Computed values

* InxAl1−xP (x = 0.875)–InxGa1−xAs (x = 0.4375) heterointerface grown on InP(001): HSE06 + spin-orbit coupling conduction band offset (In0.4375Ga0.5625As relative to In0.875Al0.125P) -0.464 eV, valence band offset (In0.875Al0.125P relative to In0.4375Ga0.5625As) -0.481 eV, theoretical bandgap of In0.875Al0.125P 1.573 eV, theoretical bandgap of In0.4375Ga0.5625As 0.627 eV